Calculated properties

Compound	Case	Method	Remark	Result
silicon (100)-(2×1) with a single hydrogen on each dimer atom	etch step (*O)(*Si)(*SiH)SiF + HF(g) + H2O(g) → (*O)(*Si)SiF2 + *SiH2 + H2O(g) (HF breaking the Si-Si dimer bond, with H2O as the proton's relay; O inserted in one of its back bonds), periodic surface cell, 1.18 nm² in area	transition-state theory on RPBE//r2SCAN+rVV10	r2SCAN+rVV10 missed its lab check on barriers	log10 of the rate constant of crossing the barrier in s⁻¹ (from the adsorbed state, 25 °C) -9.2
otherwise H-covered Si(001) with a (2×1) reconstruction	reaction NH3(g) → NH2* + H* (dissociative adsorption) at the two atoms of one dimer (bare Ge and bare Ge), slab model with a 2.36 nm² lateral cell	transition-state theory on RPBE//r2SCAN+rVV10	r2SCAN+rVV10 missed its lab check on barriers	log10 of the rate constant of crossing the barrier in s⁻¹ (from the adsorbed state, 800 °C) 6.9; log10 of the rate constant of crossing the barrier in s⁻¹ (from the adsorbed state, 1000 °C) 7.7